Simulation summary

We ran HSE06 hybrid DFT on a Rh dopant on a Hf site (RhHf) in monoclinic hafnium(IV) oxide (charge +1, spin 1, about C1 symmetry) and found that its total net spin on hafnium atoms is 0.00 electrons, its total net spin on oxygen atoms is 0.85 electrons and its total net spin on rhodium atoms is 1.15 electrons.